| Formula | Space group | System | Method | Remark | ΔH at tensile strain ε = 15% [meV per atom] | ΔH at tensile strain ε = 17.5% [meV per atom] |
|---|---|---|---|---|---|---|
| cubic NbN | No. 225 | [100] tensile test at a constant confining pressure of 8 GPa, other stresses relaxed, stress and strain measured from the hydrostatically compressed state | r²SCAN | in r2SCAN the structure is unstable, or nearly so, even before it's strained | 256.6 | 311.6 |